First-principles data

Ni3RuSi2 (Pmc21)
functional: r²SCAN
bulk modulus: 234 GPa

Pd3PtCu4 (P4/mmm)
functional: r²SCAN
bulk modulus: 182 GPa